Calculated properties

CuInSiS4 (space group I-4) (-0.5% biaxial strain in the (001) plane) was studied in r²SCAN+D4 (remark: without LO-TO splitting), where its highest zone-center phonon equals 524 cm⁻¹.

Y2Zn6Sn (space group P-3m1) was studied in PET-MAD-S 1.6 (machine-learned potential), where its formation energy equals -0.4 eV per atom.

copper(I) arsenide (Cu3As) (space group Pm-3m) was studied in PBEsol (remark: without LO-TO splitting), where its highest zone-center phonon equals 351 cm⁻¹.

Pt2Ag3 (space group R-3m) was studied in HSE06, where its computed band gap equals 0.0 eV.

VF2Cl2 (space group P2/c) (external pressure of 4.5 GPa) was studied in LDA+U, where its largest spin moment on one atom equals 1.031 μB.

Within PBEsol+D3, Cl3F (space group Cmc21) (external pressure of 4 GPa) is found to have a computed band gap of 1.4 eV.

Within PBEsol, HfSiGe2O8 (space group Cmmm) is found to have a hole mass (harmonic mean over directions) of 1.681 m_e, a shear modulus (Hill average) of 133.3 GPa, a Young's modulus (Hill average) of 336.6 GPa, a Poisson's ratio (Hill average) of 0.263 and a longitudinal speed of sound in a polycrystal of 7.796 km/s.

PbSi3C3Sn (space group Pm) (+1% (001) biaxial strain) was studied in r2SCAN (remark: without LO-TO splitting), where its highest zone-center phonon equals 858 cm⁻¹.